First-principles data

[DFT-PBEsol] hcp Lu (remark: without LO-TO splitting): highest phonon wavenumber at q = 0 (without LO–TO splitting) = 127 cm-1
[PET-OMat-S (machine-learned potential)] MnCuGa2 (P4/mmm) (remark: without LO-TO splitting): highest phonon wavenumber at q = 0 (without LO–TO splitting) = 236 cm-1